Calculated properties

Task: estimate the vdW-DF3-opt1 result for a (101)-oriented tetragonal Cu2SiSe4 surface (space group I-42m) (4.7 Å slab) (remark: doubtful: it includes the strain energy of another functional's geometry).
Answer: surface energy γ 0.44 J m-2

Q: What does r2SCAN+D3(BJ)-ATM give for the (110) surface of CaSnO3 (space group Cmcm) (9.0 Å film)?
A: The surface energy γ is 1.87 J m-2.

Q: What does PET-OMat-S (machine-learned potential) give for a (110)-oriented tetragonal RuPtNi3Al5 surface (space group P4mm) (8.4 Å slab)?
A: The surface energy γ is 1.52 J m-2.

Task: estimate the r2SCAN meta-GGA result for the (100) surface of Fe3Pt (space group I4/mmm) (7.3 Å film).
Answer: surface energy γ 2.29 J m-2

Task: estimate the SevenNet-l3i5 (machine-learned potential) result for a (110)-oriented tetragonal RhPd8 surface (space group I4/mmm) (17.4 Å slab).
Answer: surface energy γ 1.14 J m-2

Experimentally, Cu0.6Au0.4 (alloy) has a mean surface energy of 0.93 J/m² (1123 K).
Q: What does r2SCAN+rVV10 give for the (0001) surface of Au2Cu3 (space group R-3m) (10.7 Å film)?
A: The surface energy γ is 1.67 J m-2.

Q: What does MACE-MPA-0 (machine-learned potential) give for a (110)-oriented tetragonal AgAlO2 surface (space group I-42d) (8.7 Å slab)?
A: The surface energy γ is 1.19 J m-2.

Q: What does HSE06 hybrid DFT give for a (11-20)-oriented trigonal WMoAl2N4 surface (space group P3m1) (4.5 Å slab) (remark: doubtful: it includes the strain energy of another functional's geometry)?
A: The surface energy γ is 1.67 J m-2.

Task: estimate the DFT (PBEsol) result for a (001)-oriented monoclinic ScGa2AlO6 surface (space group C2/c) (5.2 Å slab).
Answer: surface energy γ 1.15 J m-2

Q: What does DFT (PBEsol) give for a (11-20)-oriented rhombohedral InGa3PAs3 surface (space group R3m) (10.1 Å slab)?
A: The surface energy γ is 0.62 J m-2.

Q: What does HSE06 hybrid DFT give for a (100)-oriented orthorhombic GaAlAsSb surface (space group Pmm2) (10.5 Å slab)?
A: The surface energy γ is 0.65 J m-2.

Task: estimate the r2SCAN meta-GGA result for the (10-10) surface of Zr6AlAs2 (space group P-62m) (6.3 Å film).
Answer: surface energy γ 1.72 J m-2

Q: What does optB86b-vdW+SOC give for a (001)-oriented cubic CmAs surface (space group Fm-3m) (11.6 Å slab) (remark: doubtful: it includes the strain energy of another functional's geometry)?
A: The surface energy γ is 0.92 J m-2.

Q: What does HSE06 hybrid DFT give for a (100)-oriented tetragonal Cs2PtH4 surface (space group P4_2/mnm) (9.1 Å slab)?
A: The surface energy γ is 0.17 J m-2.

Q: What does DFT (PBEsol) give for the (110) surface of MgAuIn (space group F-43m) (9.1 Å film)?
A: The surface energy γ is 0.87 J m-2.

Q: What does PET-OMAD-S (machine-learned potential) give for the (110) surface of BaAgAsTe3 (space group P21/m) (7.8 Å film)?
A: The surface energy γ is 0.31 J m-2.